Simulation summary

## GaN(0001), with NH2 on three in four of the top Ga atoms and NH3 on the rest, recoil ejection of NH3 from the surface, kick along the outward normal to the group NH3 as a whole, which has 1 N-Ga bond to the surface and whose N lies 0.55 Å below the highest atom, 1.05 nm² cell at 0 K, one trajectory after a recoil of 2.521 eV
r²SCAN molecular dynamics results
remark: may be off, as the trajectory didn't conserve energy well
potential energy change ΔV at 134.8 fs along the trajectory: 2.06 eV

## free monolayer of h-BN, one impact of a neutral 5 eV Cl atom, incident along the normal, on a line that passes 0.71 Å from B at the top and 0.73 Å from N at the top, slab at 0 K, depths below the host's highest atom, negative above it
r²SCAN molecular dynamics results
remark: one trajectory, not a mean
potential energy change ΔV at 165.9 fs along the trajectory: 2.59 eV
potential energy change ΔV at 207.8 fs along the trajectory: 1.99 eV

## bare rutile TiO2(110), recoil ejection of O from the surface, PKA: O with 3 O–Ti bonds to the surface, depth from topmost atom: 1.11 Å, E_PKA = 11.02 eV, direction: outward normal, cell: 1.15 nm², temperature: 0 K, one trajectory
r²SCAN molecular dynamics results
potential energy change ΔV at 4.73 fs along the trajectory: 0.80 eV
potential energy change ΔV at 9.81 fs along the trajectory: 3.08 eV
potential energy change ΔV at 14.77 fs along the trajectory: 5.38 eV
potential energy change ΔV at 22.36 fs along the trajectory: 7.46 eV
potential energy change ΔV at 31.95 fs along the trajectory: 8.52 eV
potential energy change ΔV at 43.61 fs along the trajectory: 9.08 eV

## amorphous HfO2 with 6.7 OH per nm², then modified (OH replaced by Cl: 3.3 per nm²), recoil ejection of HfCl2 from the surface, kick along the outward normal to the group HfCl2 as a whole with ligands that it shared with its neighbours, which has 5 Hf-O and 2 Cl-Hf bonds to the surface and whose Hf lies 3.39 Å below the highest atom, 1.19 nm² cell at 0 K, one trajectory after a recoil of 19.18 eV
r²SCAN molecular dynamics results
remark: may be off, as the trajectory didn't conserve energy well; a learned potential made the glass
potential energy change ΔV at 142.3 fs along the trajectory: 12.26 eV
potential energy change ΔV at 184.3 fs along the trajectory: 12.42 eV
potential energy change ΔV at 246.81 fs along the trajectory: 13.22 eV
potential energy change ΔV at 370.31 fs along the trajectory: 12.35 eV
potential energy change ΔV at 503.22 fs along the trajectory: 13.14 eV

## bare alpha-Al2O3(0001), one impact of a neutral 25 eV Ar atom, incident along the normal, on a line that passes 0.74 Å from O 0.1 Å below the top and 1.36 Å from Al at the top, slab at 0 K, depths below the host's highest atom, negative above it
r²SCAN molecular dynamics results
remark: the total energy wasn't well conserved; one trajectory, not a mean
potential energy change ΔV at 72 fs along the trajectory: 15.50 eV
potential energy change ΔV at 90.6 fs along the trajectory: 13.34 eV
potential energy change ΔV at 109.1 fs along the trajectory: 9.11 eV
potential energy change ΔV at 126.5 fs along the trajectory: 9.18 eV
potential energy change ΔV at 142.9 fs along the trajectory: 9.32 eV
potential energy change ΔV at 185.5 fs along the trajectory: 9.79 eV

## adsorbate-free Pt(111), recoil ejection of Pt from the surface, outermost Pt atom (9 Pt–Pt bonds to the surface) given a recoil energy of 7.781 eV along the outward normal, 0.80 nm² cell, 0 K, single trajectory
r²SCAN molecular dynamics results
potential energy change ΔV at 21.26 fs along the trajectory: 0.60 eV
potential energy change ΔV at 38.55 fs along the trajectory: 1.44 eV
potential energy change ΔV at 61.22 fs along the trajectory: 2.72 eV
potential energy change ΔV at 82.81 fs along the trajectory: 3.93 eV
potential energy change ΔV at 114.23 fs along the trajectory: 5.30 eV
potential energy change ΔV at 150.23 fs along the trajectory: 6.25 eV

## self-standing graphene sheet, one impact of a neutral 50 eV Ar atom, normal impact, aim point at in-plane distances of 0.76 and 0.86 Å from two outermost-layer C atoms, sample at 0 K, depths referenced to the topmost host atom, negative outward
r²SCAN molecular dynamics results
remark: one trajectory, not a mean
potential energy change ΔV at 29.4 fs along the trajectory: 24.90 eV
potential energy change ΔV at 43.2 fs along the trajectory: 30.80 eV
potential energy change ΔV at 73.1 fs along the trajectory: 32.71 eV
potential energy change ΔV at 101.5 fs along the trajectory: 29.15 eV
potential energy change ΔV at 133.1 fs along the trajectory: 24.88 eV
potential energy change ΔV at 153.3 fs along the trajectory: 22.43 eV

## initially bare Ru(0001), then modified (added Cl: 15.9 per nm²), recoil ejection of Cl from the surface, kick along the outward normal to the Cl atom, which has 1 Cl-Ru bond to the surface and is outermost, 0.76 nm² cell at 0 K, one trajectory after a recoil of 3.496 eV
r²SCAN molecular dynamics results
potential energy change ΔV at 13.69 fs along the trajectory: 0.61 eV
potential energy change ΔV at 25.8 fs along the trajectory: 1.31 eV
potential energy change ΔV at 43.33 fs along the trajectory: 1.93 eV
potential energy change ΔV at 68.72 fs along the trajectory: 2.34 eV
potential energy change ΔV at 98.86 fs along the trajectory: 2.57 eV
potential energy change ΔV at 134.59 fs along the trajectory: 2.55 eV

## initially bare Si(100), with buckled dimers (p(2×2)), then modified (added Br: 8.5 per nm²), recoil ejection of Br from the surface, kick along the outward normal to the Br atom, which has 1 Br-Si bond to the surface and is outermost, 1.18 nm² cell at 0 K, one trajectory after a recoil of 3.668 eV
r²SCAN molecular dynamics results
potential energy change ΔV at 356.63 fs along the trajectory: 2.43 eV
potential energy change ΔV at 436.13 fs along the trajectory: 2.15 eV

## monolayer of WSe2, one impact of a neutral 5 eV H atom, incident along the normal, on a line that passes 0.51 Å from Se at the top and 1.48 Å from W 1.7 Å below the top, slab at 0 K, depths below the host's highest atom, negative above it
r²SCAN molecular dynamics results
remark: one trajectory, not a mean
potential energy change ΔV at 11.4 fs along the trajectory: -0.04 eV
potential energy change ΔV at 13.5 fs along the trajectory: -0.12 eV
potential energy change ΔV at 17.6 fs along the trajectory: 0.02 eV
potential energy change ΔV at 21.7 fs along the trajectory: -0.06 eV
potential energy change ΔV at 25.8 fs along the trajectory: -0.01 eV
potential energy change ΔV at 29.9 fs along the trajectory: 0.04 eV

## adsorbate-free Rh(111), recoil ejection of Rh from the surface, outermost Rh atom (9 Rh–Rh bonds to the surface) given a recoil energy of 7.48 eV along the outward normal, 0.75 nm² cell, 0 K, single trajectory
r²SCAN molecular dynamics results
potential energy change ΔV at 145.73 fs along the trajectory: 6.43 eV
potential energy change ΔV at 187.73 fs along the trajectory: 6.60 eV
potential energy change ΔV at 241.73 fs along the trajectory: 6.89 eV

## surface obtained by adding 4.6 N atoms per nm² to bare Cu(111), recoil ejection of N from the surface, PKA: N with 4 N–Cu bonds to the surface, depth from topmost atom: 0.03 Å, E_PKA = 5.551 eV, direction: outward normal, cell: 0.66 nm², temperature: 0 K, one trajectory
r²SCAN molecular dynamics results
potential energy change ΔV at 6.31 fs along the trajectory: 0.88 eV
potential energy change ΔV at 13.8 fs along the trajectory: 2.82 eV
potential energy change ΔV at 24.16 fs along the trajectory: 4.00 eV
potential energy change ΔV at 35.41 fs along the trajectory: 4.40 eV
potential energy change ΔV at 51.41 fs along the trajectory: 4.65 eV
potential energy change ΔV at 71.06 fs along the trajectory: 4.80 eV